| Formula | Symmetry | System | Theory | Remark | Result |
|---|---|---|---|---|---|
| α-Al2O3 | R-3c | nearest-neighbor Cl(O)–Ca(Al) pair, lowest-energy structure taken separately for each charge | r²SCAN | the supercell may bias an open shell's anisotropy; not checked against measurements | slope of defect formation energy vs. (001) biaxial tensile strain, charge state +1, Fermi level at VBM -551 meV/%; strain derivative of the defect formation energy for uniaxial stress along [100] (tensile strain positive), charge state +1, E_F at the VBM, minimum over defect orientations -231 meV/%; upper limit over orientations of the formation energy vs. tensile strain slope, uniaxial stress along [100], charge +1, Fermi energy at the valence band edge -147 meV/% |
| fluorite CaF2 | - | nearest-neighbor F(i)–La(Ca) pair, lowest-energy structure taken separately for each charge | r²SCAN | the supercell may bias an open shell's anisotropy; not checked against measurements | lowest (most negative or least positive) strain derivative of the formation energy among defect orientations, (001) biaxial tension, charge state +1, Fermi level at the valence band maximum -139 meV/%; largest (most positive) strain derivative of the formation energy among defect orientations, (001) biaxial tension, charge state +1, Fermi level at the valence band maximum -125 meV/%; strain derivative of the defect formation energy for uniaxial stress along [110] (tensile strain positive), charge state +1, E_F at the VBM, minimum over defect orientations -54 meV/%; upper limit over orientations of the formation energy vs. tensile strain slope, uniaxial stress along [110], charge +1, Fermi energy at the valence band edge -17 meV/% |
| monoclinic ZrO2 | - | nearest-neighbor Nb(Zr)–Cl(O) pair, lowest-energy structure taken separately for each charge | r²SCAN | the supercell may bias an open shell's anisotropy; not checked against measurements | dE_f/dε for biaxial strain in the (001) plane, tension positive, q = 0 -214 meV/%; strain derivative of the defect formation energy under uniaxial tension along [100], charge state 0 -11 meV/% |
| alpha-quartz SiO2 | P3221 | S on O's site next to interstitial O, in its lowest form at each charge | HSE06 | the supercell may bias an open shell's anisotropy; not checked against measurements | slope of defect formation energy vs. (001) biaxial tensile strain, charge state +1, Fermi level at VBM -133 meV/%; strain derivative of the defect formation energy for uniaxial stress along [100] (tensile strain positive), charge state +1, E_F at the VBM, minimum over defect orientations -116 meV/%; upper limit over orientations of the formation energy vs. tensile strain slope, uniaxial stress along [100], charge +1, Fermi energy at the valence band edge -31 meV/% |